According to r2SCAN+D3(BJ), a neutral O vacancy (site 2 of 8) in Mg7ZnO8 in Cm (32-atom cell, from the pure elements) has a ΔEf of 5.93 eV.

According to PET-MAD-S 1.6 (machine-learned potential), a neutral magnesium-on-yttrium antisite defect (12-fold site) in intermetallic MgYSn2 in I-42m (32-atom cell, from the pure elements) has a ΔEf of 2.20 eV.

According to PET-OMat-S (machine-learned potential), a neutral silicon vacancy (5-fold site) in CaCu4Si3 (calcium copper silicide) in P4/mmm (32-atom cell, from the pure elements) has a ΔEf of 1.82 eV.

At the SevenNet-0 (machine-learned potential) level, a neutral hydrogen interstitial in Cs3MnH5 (cesium manganese hydride) in I4/mcm (36-atom cell, from the pure elements) shows a ΔEf of -0.41 eV.

At the rev-vdW-DF2 level, a neutral Sr-on-Sn antisite (8-fold site) in Sr5Au2Sn5 in C2/m (36-atom cell, from the pure elements) (remark: doubtful: a label or description may not fit the structure that was computed) shows a ΔEf of 1.07 eV.

According to GGA-PBEsol, a neutral tin vacancy (site 1 of 3) in intermetallic Mg6Sn5Bi in C2/m (24-atom cell, from the pure elements) has a ΔEf of 0.76 eV.

According to r2SCAN+rVV10, a neutral cobalt vacancy (next to 10 Co and 2 Pt) in intermetallic Co8Pt in I4/mmm (27-atom cell, Co-rich) (remark: doubtful: it includes the strain energy of another functional's geometry) has a ΔEf of 1.65 eV.

According to r²SCAN, a neutral germanium vacancy (site 5 of 10) in SnGe10Si in Cm (36-atom cell, from the pure elements) (remark: doubtful: a label or description may not fit the structure that was computed) has a ΔEf of 1.46 eV.

According to SG4, a neutral carbon interstitial defect in intermetallic ZrCuAl2 in P4/mmm (32-atom cell, from the pure elements) (remark: doubtful: it includes the strain energy of another functional's geometry) has a ΔEf of 0.67 eV.

According to GGA-PBEsol, a neutral zirconium vacancy (site 3 of 4) in Zr8Ga4CN3 in P-3m1 (48-atom cell, from the pure elements) has a ΔEf of 3.84 eV.

According to WC, a neutral aluminum vacancy in intermetallic Y3Au2Al in P4/mmm (24-atom cell, from the pure elements) (remark: doubtful: it includes the strain energy of another functional's geometry) has a ΔEf of 1.65 eV.

At the PET-OMat-S (machine-learned potential) level, a neutral silicon vacancy in Cs2ZnSi (cesium zinc silicide) in Cmcm (32-atom cell, from the pure elements) shows a ΔEf of 1.29 eV.

At the MACE-MPA-0+D3(BJ) (machine-learned potential) level, a neutral Ru-on-As antisite in RuAsP in P2/m (24-atom cell, from the pure elements) shows a ΔEf of 2.90 eV.

According to BLYP, a neutral barium vacancy (site 2 of 3) in Ba3MgTaNbO9 in P3m1 (30-atom cell, from the pure elements) (remark: doubtful: it includes the strain energy of another functional's geometry) has a ΔEf of 8.49 eV.

At the HSE06+D3(BJ) level, a neutral In vacancy (next to 1 Ga and 3 Se) in InGa2TeSe2 in P1 (36-atom cell, from the pure elements) (remark: doubtful: it includes the strain energy of another functional's geometry) shows a ΔEf of 3.16 eV.

At the HSE level, a neutral platinum vacancy (13-fold site) in Ba3Pt7B2 (barium platinum boride) in C2/m (36-atom cell, from the pure elements) (remark: doubtful: it includes the strain energy of another functional's geometry) shows a ΔEf of 2.18 eV.

According to GGA-PBEsol, a neutral O interstitial in HfZrAg in P4/nmm (24-atom cell, from the pure elements) has a ΔEf of -5.70 eV.

According to r²SCAN, a neutral molybdenum interstitial in ordered W0.5Mo0.5Se2 in P-6m2 (24-atom cell, from the pure elements) (remark: doubtful: it includes the strain energy of another functional's geometry) has a ΔEf of 4.16 eV.

According to r²SCAN, a neutral In interstitial in In6P2AsSb3 in Pmm2 (24-atom cell, from the pure elements) (remark: doubtful) has a ΔEf of 2.10 eV.

According to r2SCAN+rVV10, a neutral hydrogen vacancy in SrH2S2 in P-3m1 (45-atom cell, from the pure elements) has a ΔEf of 1.70 eV.

At the HSE level, a neutral antimony-on-indium antisite defect (site 2 of 3) in In3AlAs2Sb2 in P1 (32-atom cell, from the pure elements) (remark: doubtful: it includes the strain energy of another functional's geometry) shows a ΔEf of 1.96 eV.

According to r²SCAN, a neutral H interstitial in RuNiAl12 in Amm2 (28-atom cell, from the pure elements) has a ΔEf of 0.79 eV.

According to MACE-MPA-0 (machine-learned potential), a neutral niobium vacancy in Ba3YNb2O9 (barium yttrium niobium oxide) in P-3m1 (30-atom cell, from the pure elements) has a ΔEf of 10.47 eV.

At the r²SCAN level, a neutral chlorine vacancy in a sheet of LuHCl (24-atom cell, from the pure elements) shows a ΔEf of 4.42 eV.

At the GGA-PBEsol level, a neutral rhodium-on-ruthenium antisite defect in RuRhTe4 (ruthenium rhodium telluride) in P2_1/c (24-atom cell, from the pure elements) shows a ΔEf of -0.20 eV.

According to HSE, a neutral strontium vacancy in SrYAgSe3 (strontium yttrium silver selenide) in P2_1/m (24-atom cell, from the pure elements) (remark: doubtful: it includes the strain energy of another functional's geometry) has a ΔEf of 6.46 eV.

According to r2SCAN+rVV10, a neutral scandium-on-copper antisite defect in intermetallic Sc4ZrCu in P4/mmm (24-atom cell, from the pure elements) has a ΔEf of 1.78 eV.

At the MS1 level, a neutral tantalum vacancy in Ti3TaC (titanium tantalum carbide) in C2/m (30-atom cell, from the pure elements) (remark: doubtful: it includes the strain energy of another functional's geometry) shows a ΔEf of 2.43 eV.

According to MACE-MPA-0 (machine-learned potential), a neutral oxygen vacancy (site 3 of 5) in Lu2AlNbO7 (lutetium aluminum niobium oxide) in Cm (33-atom cell, from the pure elements) has a ΔEf of 5.59 eV.

According to GGA-PBEsol, a neutral rhodium-on-titanium antisite defect in intermetallic MgTi2Rh3 in P4/mmm (24-atom cell, from the pure elements) has a ΔEf of 1.45 eV.

According to vdW-DF2, a neutral copper vacancy in CuNi3Sn2Sb (copper nickel tin antimonide) in Cm (35-atom cell, from the pure elements) (remark: doubtful: it includes the strain energy of another functional's geometry) has a ΔEf of -0.08 eV.

At the WC level, a neutral O vacancy (site 4 of 4) in YLuNb2O8 in P2 (24-atom cell, from the pure elements) (remark: doubtful: it includes the strain energy of another functional's geometry) shows a ΔEf of 6.57 eV.